Computed values

According to RPBE//r²SCAN+rVV10, the reaction SiH2Cl2(g) → SiH2Cl* + Cl* (dissociative adsorption) at the two atoms of the upper terrace's last dimer (bare Si and bare Si) on H-covered Si(001)-(2×1) with rebonded SB step edges, apart from the reacting sites (4.73 nm² cell) (remark: not checked against measurements) has an adsorption energy before reaction (negative if bound) of 0.12 eV and a reaction energy (from the separated reactants to the product) of -1.68 eV.